First-principles data

At the r²SCAN ΔSCF on r²SCAN+rVV10 geometries level, a C atom (bonded to 3 H and C) of intact adsorbed EtI on clean Mo(110) (adsorbate coverage of 0.89 per nm²) (remark: not checked against measurements; at best metastable, as a reacted form is lower) shows a core-level C 1s binding-energy shift (relative to C bonded to 3 H and C in gaseous EtI, after adding the adsorbate-free surface's work function) of -1.78 eV, an initial-state part of the C 1s shift (relative to C bonded to 3 H and C in gaseous EtI, after adding the adsorbate-free surface's work function) of 0.92 eV and a final-state (screening) part of the C 1s shift (relative to C bonded to 3 H and C in gaseous EtI, after adding the adsorbate-free surface's work function) of -2.70 eV.